Formula & Theory & Remark & Result \\
\hline
Pt$_7$Cu/Si(111) interface & r²SCAN & - & interface energy -3.80 J/m² \\
epitaxial Lu2O3 on Si(111) & r2SCAN+rVV10 & not checked against measurements & electronic permittivity of the film along the normal 3.88 \\
film of crystalline AgCu on HfO$_2$ & r²SCAN & a learned potential made the glass & work function of the parted electrode 4.350 eV; unrelaxed work of separation 0.724 J/m² \\
Cmc21 K2S3(100) on R-3m B(11-20) & r2SCAN+rVV10 & - & work of separation 1.24 J/m²; shortest distance across 1.81 Å; interface dipole 0.21 eV \\
Ti(0001) on TiO2(001) (anatase structure) & r2SCAN+rVV10 & this method failed its lab check & work of separation 3.35 J/m²; work of adhesion (at most twice the metal's surface energy) 3.35 J/m²; contact angle 67 degrees \\
ZrVSi/diamond(001) interface & r2SCAN with HSE06 band edges & this method failed its lab check & electron barrier 4.00 eV; hole barrier 1.30 eV \\
rock-salt MgO(100) on tetragonal WSi$_2$(001) & r2SCAN+rVV10 & this method missed its lab check & static permittivity of the film along the normal 9.83 \\
monolayer α-In2Se3 (tetrahedral In down) on VN(100) & r2SCAN+rVV10 with HSE06 band edges & this method failed a lab check: a barrier's change between two contacts, against spectra & electron barrier 0.047 eV; hole barrier 1.49 eV \\
tetragonal ZnSnP$_2$(100) with a cubic InP(100) overlayer, coincidence cell 3 & r2SCAN+rVV10 with HSE06 band edges & not checked against measurements & valence offset (film less substrate) -0.13 eV; conduction offset (film less substrate) -0.46 eV \\
MoSe$_2$/GaS van der Waals heterostructure & HSE06 with r2SCAN's spin-orbit shift & - & calculated lower sheet's gap 3.297 eV; calculated upper sheet's gap 1.795 eV \\
Ir$_2$Si/Si(110) interface, with Pd segregated at the interface & r²SCAN & - & interface energy -0.41 J/m² \\
fcc Cu(111) on xenotime TbPO$_4$(100) & r2SCAN+rVV10 & - & shortest distance across 2.02 Å; interface dipole 0.39 eV \\
β-Al1.5In0.25Ga0.25O3/β-Al0.5Ga1.5O3 on β-Al1.5In0.25Ga0.25O3(−201) & a dielectric-dependent hybrid + SOC & - & electron barrier from the first layer into the second -0.662 eV; calculated first layer's gap 6.357 eV; calculated second layer's gap 5.599 eV \\
ZrSi2-type HfGe$_2$(010) contact to cubic PbTiO$_3$(110) & r2SCAN+rVV10 with HSE06 band edges & this method failed a lab check: a barrier's change between two metals on one substrate & electron barrier 0.29 eV; hole barrier 2.42 eV \\
orthorhombic BaSi$_2$O$_5$(100) on tetragonal MgF$_2$(100) & r2SCAN+rVV10 & - & work of separation 0.31 J/m²; shortest distance across 2.60 Å; interface dipole -0.78 eV \\
InAs$_{1-x}$P$_x$ (x = 0.5625)/In$_x$Al$_{1-x}$As (x = 0.6875) heterostructure, strained to InAs$_{0.4375}$P$_{0.5625}$ (001) & HSE06 + SOC & - & electron barrier from the first layer into the second 0.157 eV; hole barrier from the first layer into the second -0.081 eV; calculated first layer's gap 0.876 eV; calculated second layer's gap 0.951 eV \\